Computed values

| Compound | System | Method | Shortest bond from adsorbate Al to surface Cu [Å] | Shortest bond from adsorbate Al to surface Al [Å] | Shortest bond from adsorbate N to surface Al [Å] | Shortest bond from adsorbate C to surface Al [Å] | Longest Al-N bond length within the adsorbate [Å] | Longest C-N bond length within the adsorbate [Å] |
|---|---|---|---|---|---|---|---|---|
| Al(N(CH3)2)2(Me-amd) adsorbed on Al-terminated θ-CuAl2(001) | Me-amd: N,N'-dimethylacetamidinate | rev-vdW-DF2 | 2.59 | 2.67 | 1.96 | 2.09 | 1.97 | 1.55 |